DFT results

Ba$_{6}$Co$_{2}$NiGe$_{3}$ (space group No. 8) by PET-OMat-S (machine-learned potential) => largest normal-mode wavenumber at the simulation cell's Brillouin-zone center 192.0 cm^-1, ΔE$_{mix}$ vs. R3m Ba$_{2}$NiGe and R3m Ba$_{2}$CoGe 0.182 meV/atom
beta-zinc pyrophosphate by PBEsol => largest normal-mode wavenumber at the simulation cell's Brillouin-zone center 1091 cm^-1
silver indium telluride (space group No. 12) by PET-OMAD-S (machine-learned potential) => largest normal-mode wavenumber at the simulation cell's Brillouin-zone center 124.4 cm^-1
LiCu$_{2}$VS$_{3}$Se (space group No. 8) by r2SCAN => largest normal-mode wavenumber at the simulation cell's Brillouin-zone center 473.5 cm^-1, ΔE$_{mix}$ vs. R3m Cu$_{3}$VS$_{3}$Se and R3m Li$_{3}$VS$_{3}$Se -4.345 meV/atom
Nb$_{2}$Ni (space group No. 12) by r2SCAN (remark: doubtful: the cells may differ in a second way, such as a distortion that only some of them made, so their differences needn't come from the stated change) => largest normal-mode wavenumber at the simulation cell's Brillouin-zone center 259.9 cm^-1
Zr2Rh2BiSb (space group P-4m2) by PBEsol => largest normal-mode wavenumber at the simulation cell's Brillouin-zone center 218.8 cm^-1, ΔE$_{mix}$ vs. F-43m ZrRhSb and F-43m ZrRhBi 2.078 meV/atom
SnC (space group P42/mnm) by r2SCAN+D3(BJ) => largest normal-mode wavenumber at the simulation cell's Brillouin-zone center 703.4 cm^-1
ordered Mg$_{0.75}$Hg$_{0.25}$Te (space group No. 215) by SG4 => largest normal-mode wavenumber at the simulation cell's Brillouin-zone center 264.9 cm^-1, ΔE$_{mix}$ vs. F-43m HgTe and F-43m MgTe 9.270 meV/atom
La$_{4}$NiPt$_{3}$Bi$_{4}$ (space group No. 215) by r2SCAN => largest normal-mode wavenumber at the simulation cell's Brillouin-zone center 151.9 cm^-1, ΔE$_{mix}$ vs. F-43m LaNiBi and F-43m LaPtBi 7.465 meV/atom
MnZn$_{3}$Te$_{4}$ (space group No. 111), +1.6% biaxial strain in the (110) plane by PBEsol => largest normal-mode wavenumber at the simulation cell's Brillouin-zone center 207.3 cm^-1, largest local spin magnetic moment μ$_{spin}$ 4.230 μ_B, E(ε) − E(0) 3.762 meV/atom, mean in-plane stress σ$_{∥}$ (positive = tensile) 1.324 GPa
TaAg$_{2}$ (space group No. 63) by EAM (force field) => largest normal-mode wavenumber at the simulation cell's Brillouin-zone center 175.4 cm^-1
Mg2Sc2MoWO8 (space group C2/m) by r2SCAN (remark: not the ground state; doubtful: the cells may be in different spin or electronic states, so their differences needn't come from the stated change) => largest normal-mode wavenumber at the simulation cell's Brillouin-zone center 656.3 cm^-1
iron(III) tantalate (space group No. 119), -1.2% biaxial strain in the (001) plane by r2SCAN => largest normal-mode wavenumber at the simulation cell's Brillouin-zone center 968.4 cm^-1, E(ε) − E(0) 3.549 meV/atom, mean in-plane stress σ$_{∥}$ (positive = tensile) -3.852 GPa
KPS$_{3}$ (space group No. 71) by r2SCAN => largest normal-mode wavenumber at the simulation cell's Brillouin-zone center 666.7 cm^-1
SrBrCl (space group No. 216) by r2SCAN => largest normal-mode wavenumber at the simulation cell's Brillouin-zone center 168.2 cm^-1, ΔE$_{mix}$ vs. Fm-3m SrCl$_{2}$ and Fm-3m SrBr$_{2}$ 16.25 meV/atom
MnCr$_{2}$Se$_{4}$ (space group No. 2), -3% biaxial strain in the (001) plane by PBEsol => largest normal-mode wavenumber at the simulation cell's Brillouin-zone center 294.0 cm^-1, largest local spin magnetic moment μ$_{spin}$ 3.832 μ_B, E(ε) − E(0) 11.14 meV/atom, mean in-plane stress σ$_{∥}$ (positive = tensile) -3.240 GPa
zirconium disulfide (space group No. 227) by r2SCAN => largest normal-mode wavenumber at the simulation cell's Brillouin-zone center 330.1 cm^-1
Fr2CuAgO4 (space group Amm2) by r2SCAN => largest normal-mode wavenumber at the simulation cell's Brillouin-zone center 635.4 cm^-1, ΔE$_{mix}$ vs. Cmcm FrCuO$_{2}$ and Cmcm FrAgO$_{2}$ 8.805 meV/atom
SnPb4S2Se3 (space group Imm2) by PBEsol (remark: doubtful: differences from other cells or methods may come from unequal k-meshes, smearings or other settings) => largest normal-mode wavenumber at the simulation cell's Brillouin-zone center 198.8 cm^-1
CsK$_{3}$Au$_{2}$BiSb (space group No. 6) by r2SCAN => largest normal-mode wavenumber at the simulation cell's Brillouin-zone center 169.2 cm^-1, ΔE$_{mix}$ vs. Pm CsK$_{3}$Au$_{2}$Sb$_{2}$ and Pm CsK$_{3}$Au$_{2}$Bi$_{2}$ 1.264 meV/atom
germanium disulfide (space group No. 4) by PET-MAD-S 1.6 (machine-learned potential) => largest normal-mode wavenumber at the simulation cell's Brillouin-zone center 435.6 cm^-1
Pt$_{5}$Sn (space group No. 12) by PET-MAD-S 1.6 (machine-learned potential) => largest normal-mode wavenumber at the simulation cell's Brillouin-zone center 173.7 cm^-1
MgAu$_{2}$S$_{4}$ (space group No. 88) by r2SCAN => largest normal-mode wavenumber at the simulation cell's Brillouin-zone center 377.0 cm^-1
NaMnSb (space group No. 129), -1.5% uniaxial strain along [100] by PBEsol => largest normal-mode wavenumber at the simulation cell's Brillouin-zone center 204.5 cm^-1, largest local spin magnetic moment μ$_{spin}$ 3.876 μ_B, E(ε) − E(0) 0.873 meV/atom, uniaxial stress (+ tensile, − compressive) -0.746 GPa; vs measured: unstrained NaMnSb (PbFCl type, P4/nmm): ordered moment 4.08 μB (for Mn, extrapolated to 0 K)